Computed values

We ran PBEsol on HSE06 geometries on the (S_Si–Sb_Si) defect complex in Si (charge 0, spin 1/2, about C3v symmetry, nucleus: Si with 4 Si at 2.34 to 2.36 Å, 5.83 Å from the atom with the most spin, mean of 3 alike) (remark: the cell is far too small for this state; the isotropic part lacks core polarization) and found that its ²⁹Si a_iso is -20.8 MHz and its anisotropic ²⁹Si hyperfine constant b (A∥ = a + 2b) is -0.41 MHz.
We ran r2SCAN on HSE06 geometries on Cr on Si's site in Si2N2O (Cmc21) (charge 0, spin 1, about C1 symmetry, nucleus: Si with 1 O at 1.62 Å and 3 N at 1.71 to 1.73 Å, 2.98 Å from the atom with the most spin, mean of 3 alike) (remark: the isotropic part lacks core polarization) and found that its ²⁹Si a_iso is -11.8 MHz and its anisotropic ²⁹Si hyperfine constant b (A∥ = a + 2b) is -1.02 MHz.
When the point defect Ti_Hf in hafnon (HfSiO4) (charge -1, spin 1/2, about D2d symmetry, nucleus: Si with 4 O at 1.61 to 1.63 Å, 2.97 Å from the atom with the most spin, mean of 2 alike) is calculated with HSE (remark: the isotropic part lacks core polarization), the ²⁹Si a_iso is -0.61 MHz and the anisotropic ²⁹Si hyperfine constant b (A∥ = a + 2b) is -0.54 MHz.
When N on C's site next to Si on C's site in C (Fd-3m) (charge 0, spin 1/2, about Cs symmetry, nucleus: Si with 1 N at 1.65 Å and 3 C at 1.73 to 1.74 Å, part of the defect, 2.7 Å from the atom with the most spin) is calculated with HSE (remark: the isotropic part lacks core polarization), the ²⁹Si a_iso is 1.07 MHz and the anisotropic ²⁹Si hyperfine constant b (A∥ = a + 2b) is -0.59 MHz.
When vanadium (V, which isn't a vacancy) on Si's site next to interstitial H in 4H-SiC (P63mc) (4H polytype, charge -1, spin 1/2, on the hexagonal site of Si, about Cs symmetry, nucleus: Si with 4 C at 1.85 to 1.89 Å, 3.09 Å from the atom with the most spin, mean of 2 alike) is calculated with PBEsol on HSE06 geometries (remark: a mean over unlike nuclei or directions; the isotropic part lacks core polarization), the ²⁹Si a_iso is -19.4 MHz and the anisotropic ²⁹Si hyperfine constant b (A∥ = a + 2b) is -1.12 MHz.
When the (Ga_Si–Ge_Si) defect complex in low quartz (SiO2) (charge 0, spin 1/2, about C1 symmetry, nucleus: Si with 4 O at 1.60 to 1.62 Å, 3.62 Å from the atom with the most spin) is calculated with r2SCAN on HSE06 geometries (remark: HSE06, which gave the structure, may spread the hole too far; the isotropic part lacks core polarization), the ²⁹Si a_iso is 1.84 MHz and the anisotropic ²⁹Si hyperfine constant b (A∥ = a + 2b) is -0.30 MHz.
We ran PBEsol on HSE06 geometries on the (Mg_Al–Si_Al) defect complex in sapphire (Al2O3) (charge -1, spin 1/2, about C1 symmetry, nucleus: Si with 3 O at 1.69 to 1.74 Å, part of the defect and with the most spin) (remark: this charge is never the stable one; the isotropic part lacks core polarization) and found that its ²⁹Si a_iso is -2290 MHz and its anisotropic ²⁹Si hyperfine constant b (A∥ = a + 2b) is -39.3 MHz.
When the (Si_Hf–Ti_Hf) defect complex in ferroelectric orthorhombic HfO2 (charge +1, spin 1/2, about C1 symmetry, nucleus: Si with 6 O at 1.77 to 1.86 Å, part of the defect, 1.83 Å from the atom with the most spin) is calculated with HSE (remark: a lower, rearranged state exists; the electron may be partly the host's own; the isotropic part lacks core polarization), the ²⁹Si a_iso is 27.3 MHz and the anisotropic ²⁹Si hyperfine constant b (A∥ = a + 2b) is -0.38 MHz.
We ran PBEsol on HSE06 geometries on the (Si_Hf–O_i) defect complex in HfZrO4 (No. 7) (polar orthorhombic phase, Hf and Zr in alternate (001) planes, charge +1, spin 1/2, about C1 symmetry, nucleus: Si with 6 O at 1.73 to 1.88 Å, part of the defect, 1.83 Å from the atom with the most spin) (remark: this charge is never the stable one; the isotropic part lacks core polarization) and found that its ²⁹Si a_iso is 14.2 MHz and its anisotropic ²⁹Si hyperfine constant b (A∥ = a + 2b) is -0.58 MHz.
When the (Si_B–v_N) defect complex in zinc-blende BN (charge +1, spin 1/2, about Cs symmetry, nucleus: Si with 3 N at 1.76 to 1.81 Å, part of the defect, 2.27 Å from the atom with the most spin) is calculated with r2SCAN on HSE06 geometries (remark: the isotropic part lacks core polarization), the ²⁹Si a_iso is 60.8 MHz and the anisotropic ²⁹Si hyperfine constant b (A∥ = a + 2b) is -21.8 MHz.
We ran HSE on the point defect Nb_Si in β-Si3N4 (No. 176) (charge 0, spin 1/2, about Cs symmetry, nucleus: Si with 4 N at 1.70 to 1.73 Å, 3.2 Å from the atom with the most spin) (remark: the isotropic part lacks core polarization) and found that its ²⁹Si a_iso is -29.1 MHz and its anisotropic ²⁹Si hyperfine constant b (A∥ = a + 2b) is -2.05 MHz.
When the point defect Ni_Si in zinc-blende SiGe (an ordered alloy, charge -2, spin 1, about C3v symmetry, nucleus: Si with 4 Ge at 2.37 to 2.41 Å, 3.84 Å from the atom with the most spin, mean of 3 alike) is calculated with DD-PBE0 on HSE06 geometries (remark: the isotropic part lacks core polarization), the ²⁹Si a_iso is -8.85 MHz and the anisotropic ²⁹Si hyperfine constant b (A∥ = a + 2b) is -1.34 MHz.
We ran HSE on N on P's site next to Si on Ga's site in zinc-blende GaP (F-43m) (charge 0, spin 1/2, about Cs symmetry, nucleus: Si with 1 N at 1.83 Å and 3 P at 2.32 to 2.33 Å, part of the defect and with the most spin) (remark: probably depends on the cell's size; the isotropic part lacks core polarization) and found that its ²⁹Si a_iso is -265 MHz and its anisotropic ²⁹Si hyperfine constant b (A∥ = a + 2b) is -3.09 MHz.